DFT results

HfSc2PdCu2Zn3 (Amm2) was studied in r²SCAN (remark: doubtful: it includes the strain energy of another functional's geometry), where its enthalpy of mixing ΔH_mix from the P-62m end members Hf3PdCu2Zn3 and Sc3PdCu2Zn3 equals 2.518 meV/atom.